Calculated properties

ωB97X-D3(BJ) predicts that gaseous HfF2(NMe2)2⁺ (doublet, cation of: bis(dimethylamido)difluorohafnium) has a N-Hf-N angle of 95 degrees.